{"formula": "RuInF6", "sg": "R-3m", "xc": "WC", "remark": "not the ground state; doubtful: the gap is so narrow that the bands may be crossed or inverted", "calculated energy band gap [eV]": 0.13}
{"formula": "D019 WCo3", "sg": "P6_3/mmc", "case": "(10-10)-plane biaxial strain: +0.8%", "xc": "DFT (r2SCAN)", "calculated energy band gap [eV]": 0.00}
{"formula": "Hf3Si3N8", "sg": "C2", "xc": "AM05", "calculated energy band gap [eV]": 1.75}
{"formula": "TiV3S5Te3", "sg": "P3m1", "xc": "HSE06+D3(BJ)", "calculated energy band gap [eV]": 0.00}
{"formula": "CsCl-type CaHg", "xc": "DFT (r2SCAN)", "calculated energy band gap [eV]": 0.00, "observed": "band gap = 0 eV (B2 (CsCl type), a metal, no gap)"}
{"formula": "CuSbTe3", "sg": "Cmc2_1", "xc": "DFT (LDA)", "calculated energy band gap [eV]": 0.00}
{"formula": "NdCu2GeP", "sg": "I4mm", "xc": "HSEsol", "calculated energy band gap [eV]": 0.00}
{"formula": "AuAg2Te2", "sg": "C2/m", "case": "(010)-plane biaxial strain: -1.2%", "xc": "hybrid DFT (HSE06)", "calculated energy band gap [eV]": 0.00}